First-principles data

Q: What does r²SCAN give for a Na interstitial defect in tantalum carbide Ta2C in P-3m1, no. 164?
A: The Na Bader charge is 0.59 e, the Na magnetic moment is 0 μ_B, the trace of the relaxation volume tensor is 16.1 Å³, the closest Na-Ta contact is 2.38 Å and the closest Na-C contact is 2.44 Å.

Task: estimate the r²SCAN result for vacancy-mediated Na diffusion in Ru-Al compound Ru2Al3 in I4/mmm, no. 139 (replacing aluminum, with an aluminum-site vacancy as its partner).
Answer: Q_Bader(Na), lowest-energy state 0.74 e, μ(Na) in the lowest-energy state 0 μ_B, defect relaxation volume in the ground state -1.4 Å³, nearest sodium-aluminum separation in the lowest-energy state 2.64 Å and nearest sodium-ruthenium separation in the lowest-energy state 2.65 Å